Calculated properties

the aqueous equilibrium [Bi(H2O)8]³⁺ + C6H5N3 ⇌ [Bi(C6H5N3)(H2O)8]³⁺, ligand, in any protonation state: benzotriazole / r2SCAN-D4/SMD//B3LYP-D4 with no outer waters (remark: the same calculation in ωB97M-V/SMD missed its lab check; the method's mean absolute error on like measurements is 8.8 log units) / log10 of the binding constant at 25 °C -2.2
aminated m-HfO₂(001) (3.8 μ-NH₂ and 3.8 μ-OH per nm²), aniline adsorbed, in-plane cell area 1.06 nm² / transition-state theory on optB88-vdW//r2SCAN+rVV10 (remark: not checked against measurements; the slab has a lower form) / Arrhenius activation energy of molecular desorption (250 °C) 0.86 eV / log10 of the rate constant of molecular desorption in s⁻¹ (150 °C) 7.5 / log10 of the rate constant of molecular desorption in s⁻¹ (250 °C) 9.5 / log10 of the rate constant of molecular desorption in s⁻¹ (350 °C) 10.8 / log10 of the rate constant of molecular desorption in s⁻¹ (450 °C) 11.7